orthorhombic ordered Hf₀.₂₅Ti₀.₇₅O₂ (C222, No. 21), under an applied pressure of 12 GPa by GFN1-xTB (tight binding) (remark: doubtful) => electron effective mass m* 0.98 m_0